Formula & Symmetry & System & Functional & Remark & Result \\
\hline
ordered Cs0.5K0.5InI2 & P2/m, monoclinic & neutral potassium on the indium site (K_In) (site 2 of 2), 32-atom cell, from the pure elements & optB86b-vdW & doubtful: it includes the strain energy of another functional's geometry & energy of formation -2.23 eV \\
YbFe2Ge2 & I4/mmm, tetragonal & (100) face, 3.9 Å film & HSE06 & doubtful: the result may owe much to the strain of another method's geometry & net magnetization 0.81 μ_B/atom \\